Calculations on VAlIn<sub>2</sub>O<sub>6</sub> (R3) with r2SCAN+U yield a total magnetic moment per atom of 0.00 μ_B/atom. Calculations on Mg<sub>7</sub>Y<sub>2</sub> (R-3m) with DFT (r2SCAN) yield a total magnetic moment per atom of 0.00 μ_B/atom. With r2SCAN+rVV10, we obtain for IrCdBr<sub>6</sub> (C2/m) a total magnetic moment per atom of 0.00 μ_B/atom. With r2SCAN+rVV10, we obtain for Cs3Eu2Cl7 (I4/mmm) a total magnetic moment per atom of 1.17 μ_B/atom.